Ti₄MgN₅ (Immm) | DFT (r2SCAN) | modulus of rigidity (G): 200.9 GPa | Young's modulus: 482 GPa
Al₂Cu₂TeS₃ (C2) | DFT (r2SCAN) | modulus of rigidity (G): 35 GPa | Young's modulus: 91 GPa
Sn₂Ga₂S₅ (Pna2₁) | DFT (r2SCAN) | modulus of rigidity (G): 17 GPa | Young's modulus: 42 GPa
Hf₂Sb₃Te (Pnnm) | r2SCAN+rVV10 | modulus of rigidity (G): 44 GPa | Young's modulus: 112 GPa
Rh₄Sc₃ (R3̄) | r2SCAN+rVV10 | modulus of rigidity (G): 45 GPa | Young's modulus: 123 GPa
TiLa₃O (Pm3̄m) | DFT (PBEsol) | modulus of rigidity (G): 35 GPa | Young's modulus: 90 GPa
bcc iron (Im3̄m) | DFT (r2SCAN) | modulus of rigidity (G): 66 GPa | Young's modulus: 177 GPa; vs lab value: shear modulus 81.6 GPa (293 K), Young's modulus 211 GPa (electrolytic iron)
Hf₄C₃ (C2/m) | DFT (r2SCAN) | modulus of rigidity (G): 145 GPa | Young's modulus: 347 GPa
CdCuPd₂ (I4/mmm) | DFT (r2SCAN) | modulus of rigidity (G): 32 GPa | Young's modulus: 90 GPa
Zn2SnSe4 (I-42m) | DFT (r2SCAN) | modulus of rigidity (G): 22 GPa | Young's modulus: 55 GPa
AgSeO₄ (C2/c) | DFT (r2SCAN) | modulus of rigidity (G): 13 GPa | Young's modulus: 32 GPa
YBa₂As₃ (C2/m) | DFT (r2SCAN) | modulus of rigidity (G): 10 GPa | Young's modulus: 28 GPa
ZnLi₂S₂ (P3m1) | r2SCAN+rVV10 | modulus of rigidity (G): 13 GPa | Young's modulus: 36 GPa
moganite (SiO2) (C2/c) | DFT (r2SCAN) | modulus of rigidity (G): 29 GPa | Young's modulus: 64 GPa; vs lab value: SiO2 (amorphous, fused quartz): shear modulus 31.2 GPa (298 K); SiO2 (amorphous, vitreous silica): Young's modulus 72 GPa
Mg2RuSi (P63/mmc) | r2SCAN+rVV10 | modulus of rigidity (G): 53 GPa | Young's modulus: 136 GPa
Zr₃Sc₃N₄ (C2/m) | DFT (r2SCAN) | modulus of rigidity (G): 86 GPa | Young's modulus: 220 GPa
CeLi₂N₂ (P3̄m1) | DFT (r2SCAN) | modulus of rigidity (G): 68 GPa | Young's modulus: 171 GPa
Ni₆Pr₁₂Ge (Im3̄) | DFT (r2SCAN) | modulus of rigidity (G): 12 GPa | Young's modulus: 34 GPa
CoOsS4 (P21/c) | DFT (r2SCAN) | modulus of rigidity (G): 107 GPa | Young's modulus: 258 GPa
Cu₅Zr (F4̄3m) | DFT (r2SCAN) | modulus of rigidity (G): 66 GPa | Young's modulus: 173 GPa
Cu₈Sr₁₆O₂₃ (P1̄) | r2SCAN+U | modulus of rigidity (G): 57 GPa | Young's modulus: 145 GPa
V₄SnO₁₂ (C2) | r2SCAN+rVV10 | modulus of rigidity (G): 24 GPa | Young's modulus: 60 GPa
perovskite strontium ferrate(IV) | DFT (r2SCAN) | modulus of rigidity (G): 105 GPa | Young's modulus: 257 GPa
Ag₂Pd₅Nb (I4/mmm) | DFT (r2SCAN) | modulus of rigidity (G): 60 GPa | Young's modulus: 160 GPa